r2SCAN+U+rVV10 predicts that the (010) Bi2CoO7S surface in Pbcm, No. 57 (BiO termination above 2 O) has a theoretical surface band gap of 2.30 eV.
r2SCAN+rVV10 gives the (100) Ag3Se2TaTe2 surface in Cmm2, No. 35 (Te termination above a half layer of Ag and AgTaSe2) a theoretical surface band gap of 1.32 eV.
DFT (r2SCAN) predicts that the (101) AgBaFSe surface in P4/nmm, No. 129 (Ba termination above AgF) has a theoretical surface band gap of 1.55 eV.
DFT (r2SCAN) gives the (010) face of yttrium carbodiimide (Y2(CN2)3) in C2/m, No. 12 (Y2(CN2)3 termination above Y2(CN2)3) a theoretical surface band gap of 2.28 eV.